We ran rev-vdW-DF2//r²SCAN+rVV10 on the ligand transfer F* + BCl3 → Cl* + BFCl2, which hands Cl to a top Hf atom (originally bonded to 5 F and 3 O; already with 2 Cl in place of as many F; already 2.8 Å from its original site) on fluorinated monoclinic HfO2(-111), with 18.3 F per nm² (1.31 nm² cell) (remark: r2SCAN+rVV10 missed its lab check on barriers; a higher saddle may lie on the way; other bonds change too; the saddle covers only part of the step; the starting surface has a lower form; the surface is metastable, as it has a lower form) and found that its reverse barrier (from the adsorbed products) is 0.70 eV. When tricarbonyl(1,3-cyclohexadiene)ruthenium adsorbed on a full inhibitor layer of butylphosphonic acid (bound by BuPO3H2 → PC4H10O3* + ½ H2; 5.7 per nm²), less one molecule per cell, on bare Ru(0001) (1.57 nm² cell) is calculated with rev-vdW-DF2//r²SCAN+rVV10 (remark: not checked against measurements; the reference layer relaxed to a lower form), the molecular adsorption energy (negative if bound) is -0.43 eV.